First-principles data

- Li3TeF [Pm-3m]: HSE06 cell volume per atom 15 Å³ per atom